First-principles data

Calculations on the neutral Ga self-interstitial (Ga_i) in Mg2Pt3Ga2 [R-3m] (supercell of 28 atoms) with r²SCAN yield a largest host-atom relaxation distance of 0.213 Å.